Simulation summary

## sapphire (Al2O3), Ir on the Al site, charge +2, spin 1, about C1 symmetry, nucleus: O with 3 Al at 1.91 to 2.12 Å and 1 Ir at 1.96 Å, 1.96 Å from the atom with the most spin
r2SCAN on HSE06 geometries results
e²qQ/h for ¹⁷O: -4.51 MHz
Voronoi atomic spin population ρ: 0.071 electrons

## monoclinic HfO2, La on the Hf site complexed with W on the Hf site, charge 0, spin 1/2, about C1 symmetry, nucleus: O with 3 Hf at 2.09 to 2.39 Å, 1 W at 2.17 Å and 1 O at 2.32 Å, 2.17 Å from the atom with the most spin
r2SCAN on HSE06 geometries results
remark: the sign means little, as η is near 1
e²qQ/h for ¹⁷O: -2.45 MHz

## β-Ga2O3 in C2/m, Cl on the O site complexed with Mg on the Ga site, charge +1, spin 1/2, on the O site with 3 Ga at a mean 1.91 Å and the Ga site with 6 O at a mean 2.00 Å, about C1 symmetry, nucleus: O with 3 Ga at 1.84 to 1.95 Å, 3.08 Å from the atom with the most spin
r2SCAN on HSE06 geometries results
e²qQ/h for ¹⁷O: 4.22 MHz
Voronoi atomic spin population ρ: 0.037 electrons

## HfO4Zr in Pc, Ta on the Hf site, polar orthorhombic phase, Hf and Zr in alternate (001) planes, charge 0, spin 1/2, about C1 symmetry, nucleus: O with 1 Hf at 2.12 Å, 2 Zr at 2.15 to 2.24 Å and 1 Ta at 2.23 Å, 2.23 Å from the atom with the most spin
r2SCAN on HSE06 geometries results
e²qQ/h for ¹⁷O: 0.74 MHz
Voronoi atomic spin population ρ: 0.033 electrons